Computed values

beta-SrGeP₂O₈, -1.2% biaxial strain parallel to (001) by DD-r²SCANH -> computed E_gap 8.7 eV